Calculated properties

trigonal Fe4NiP (space group P3m1, No. 156); DFT-r2SCAN; largest atomic magnetic moment 2.95 μ_B; μ_0M 1.89 T; Fermi-level spin polarization magnitude 48 %; energy by which FM order is favored over the best competing order 26 meV per magnetic atom
Cr2Be3Ga (space group R-3m); DFT-r2SCAN; largest atomic magnetic moment 2.90 μ_B; μ_0M 0.00 T; Fermi-level spin polarization magnitude 0.0 %; energy by which FM order is favored over the best competing order -304 meV per magnetic atom
GdWO3N (space group P1); r²SCAN+rVV10; largest atomic magnetic moment 6.87 μ_B; μ_0M 0.00 T; energy by which FM order is favored over the best competing order -1 meV per magnetic atom
trigonal RaFeO3 (space group P-3m1, No. 164); r²SCAN+U; largest atomic magnetic moment 3.89 μ_B; μ_0M 0.00 T; energy by which FM order is favored over the best competing order -95 meV per magnetic atom
hexagonal CsTiI3 (space group P6_3/mmc, No. 194); DFT-r2SCAN; largest atomic magnetic moment 1.58 μ_B; μ_0M 0.00 T
monoclinic CrVTe4 (space group P2/m, No. 10); DFT-r2SCAN; largest atomic magnetic moment 3.13 μ_B; μ_0M 0.38 T; Fermi-level spin polarization magnitude 48 %; energy by which FM order is favored over the best competing order 57 meV per magnetic atom
orthorhombic K2CoO3 (space group Imm2, No. 44); r²SCAN+U; largest atomic magnetic moment 2.89 μ_B; μ_0M 0.00 T; energy by which FM order is favored over the best competing order -150 meV per magnetic atom
cubic RbVF3 (space group Fd-3m, No. 227); r²SCAN+U; largest atomic magnetic moment 2.30 μ_B; μ_0M 0.42 T; energy by which FM order is favored over the best competing order 1 meV per magnetic atom
cubic Gd2CuSi (space group Fm-3m, No. 225); DFT-PBE; largest atomic magnetic moment 7.12 μ_B; μ_0M 1.97 T; Fermi-level spin polarization magnitude 7 %; energy by which FM order is favored over the best competing order 27 meV per magnetic atom
orthorhombic CuCr2Se3Br (space group Ima2, No. 46); DFT-r2SCAN; largest atomic magnetic moment 2.98 μ_B; μ_0M 0.48 T; energy by which FM order is favored over the best competing order 27.6 meV per magnetic atom [measured: CuCr2Se3Br (spinel, Fd-3m): saturation moment per atom = 0.75 μB]
U10Si9 (space group C2/m); DFT-r2SCAN; largest atomic magnetic moment 0.73 μ_B; μ_0M 0.00 T; Fermi-level spin polarization magnitude 0.0 %; energy by which FM order is favored over the best competing order -6 meV per magnetic atom
orthorhombic Cr3F7 (space group Cmmm, No. 65); r²SCAN+U; largest atomic magnetic moment 2.88 μ_B; μ_0M 0.00 T; energy by which FM order is favored over the best competing order -119.2 meV per magnetic atom